DFT results

At the HSE06 level, a Cd dopant on an Al site in cubic AlIn$_3$As$_4$ (P$\bar{4}$3m, no. 215) (ordered compound, μ$_i$ set to the pure elements) (remark: not checked against measurements) shows a defect formation energy at mid-gap of 1.34 eV, a preferred defect charge q with the electron chemical potential at mid-gap of -1 e and a formation energy (charge -1, Fermi level at VBM) of 1.86 eV.
According to HSE06, Zr on Ge's site in Ge4SeS3 (P-1) (an ordered alloy, on the 2i site with 2 S + 1 Se neighbours at a mean 2.48 Å, with the pure elements as reservoirs) (remark: a hybrid suits this metal reservoir poorly; not checked against measurements) has a defect formation energy at mid-gap of -1.86 eV, a preferred defect charge q with the electron chemical potential at mid-gap of 1 e, a formation energy (charge +2, Fermi level at VBM) of -3.30 eV, a formation energy (charge +1, Fermi level at VBM) of -2.68 eV and a formation energy (charge 0, Fermi level at VBM) of -1.33 eV.
At the r2SCAN with HSE06 band edges level, interstitial Mo in Ga7AlAs8 (F-43m) (an ordered alloy, with the pure elements as reservoirs) (remark: a lower state may be missing; not checked against measurements) shows a defect formation energy at mid-gap of 3.50 eV and a preferred defect charge q with the electron chemical potential at mid-gap of 1 e.
At the rev-vdW-DF2 with HSE06 band edges level, Br on O's site in MgZnO2 (Pmc21) (an ordered alloy, on the 2a site with 2 Mg + 2 Zn neighbours at a mean 1.98 Å, with the pure elements as reservoirs) (remark: not converged with the cell's size; not checked against measurements) shows a defect formation energy at mid-gap of 2.45 eV and a preferred defect charge q with the electron chemical potential at mid-gap of 1 e.
According to rev-vdW-DF2 with HSE06 band edges, a Li dopant on a Mg site in cubic Zn$_7$MgSe$_8$ (F$\bar{4}$3m, no. 216) (ordered compound, μ$_i$ set to the pure elements) (remark: not checked against measurements) has a defect formation energy at mid-gap of 0.64 eV and a preferred defect charge q with the electron chemical potential at mid-gap of -1 e.
At the r2SCAN with HSE06 band edges level, a Si dopant on a N site in InN (chemical potentials referenced to the elemental phases) (remark: an unsure finite-size correction; not checked against measurements) shows a defect formation energy at mid-gap of 0.44 eV.
At the HSE06 level, Pt in an interstitial position in zircon-type HfSiO$_4$ (chemical potentials referenced to the elemental phases) (remark: a lower state may be missing; a hybrid suits this metal reservoir poorly; not checked against measurements) shows a defect formation energy at mid-gap of 6.51 eV, a preferred defect charge q with the electron chemical potential at mid-gap of 0.00 e, a formation energy (charge +4, Fermi level at VBM) of -2.38 eV, a formation energy (charge +3, Fermi level at VBM) of -1.04 eV, a formation energy (charge +2, Fermi level at VBM) of 0.47 eV and a formation energy (charge +1, Fermi level at VBM) of 3.47 eV.
According to HSE06, Au in an interstitial position in cubic CdMg$_3$Te$_4$ (P$\bar{4}$3m, no. 215) (ordered compound, μ$_i$ set to the pure elements) (remark: a lower state may be missing; not checked against measurements) has a defect formation energy at mid-gap of 1.03 eV, a preferred defect charge q with the electron chemical potential at mid-gap of 1 e, a formation energy (charge +1, Fermi level at VBM) of -0.35 eV and a formation energy (charge -1, Fermi level at VBM) of 3.83 eV.